crystal  system  theory  remark  thermochemical threshold energy at 0 K [eV]
process e⁻ + Hf(OH)$_{4}$ → Hf(OH)$_{3}$⁻ + OH (DEA, gas phase)  -  r2SCAN-D4//ωB97X-D3(BJ)  not checked against measurements  5.16
the gas-phase dissociative ionization e⁻ + WO2 → WO + O⁺ + 2 e⁻  -  r2SCAN-D4//ωB97X-D3(BJ)  not checked against measurements; a ground state's spin is unsure  21.01
gas-phase dissociative ionization e⁻ + BCl(OEt) → BCl + OEt⁺ (rearranged) + 2 e⁻  -  ωB97M-V//ωB97X-D3(BJ)  not checked against measurements  10.27
the gas-phase dissociative ionization e⁻ + TiF(NH3) → Ti(NH3)⁺ + F + 2 e⁻  -  PBE0-D3(BJ)//ωB97X-D3(BJ)  not checked against measurements; a ground state's spin is unsure  11.33
gas-phase dissociative ionization e⁻ + GeMe2(SiH3) → GeMe2 + SiH3⁺ + 2 e⁻  -  r2SCAN-D4//ωB97X-D3(BJ)  not checked against measurements; a structure keeps a stray imaginary mode  10.33
gas-phase dissociative ionization e⁻ + Ga(allyl)Me → Ga(allyl) + CH3⁺ + 2 e⁻  -  ωB97M-V//ωB97X-D3(BJ)  not checked against measurements  10.89
e + TiF$_{2}$Cl → Cl + TiF$_{2}$+ + 2e (dissociative ionization, gas phase)  -  CCSD(T)//ωB97X-D3(BJ)  not checked against measurements  12.76
process e⁻ + BH(OH$_{2}$) → BH⁻ + H$_{2}$O (DEA, gas phase)  -  ωB97M-V//ωB97X-D3(BJ)  not checked against measurements; a structure keeps a stray imaginary mode; the neutral has a lower form  0.21
the gas-phase dissociative ionization e⁻ + YCl3(CO) → YCl3⁺ + CO + 2 e⁻  -  ωB97M-V//ωB97X-D3(BJ)  not checked against measurements  11.19
gas-phase dissociative ionization e⁻ + PCl2(OtBu) → PCl2 + OtBu⁺ (rearranged) + 2 e⁻  -  PBE0-D3(BJ)//ωB97X-D3(BJ)  not checked against measurements  9.40
gas-phase dissociative ionization e⁻ + acac → CH3C(O)CHCO + CH3⁺ + 2 e⁻  parent molecule: the neutral radical of the acetylacetonato ligand  CCSD(T)//ωB97X-D3(BJ)  not checked against measurements  11.02
dissociative electron ionisation of isolated SO(OH) (products: SO, OH⁺, 2 e⁻)  -  B2GP-PLYP-D3(BJ)//ωB97X-D3(BJ)  not checked against measurements  15.70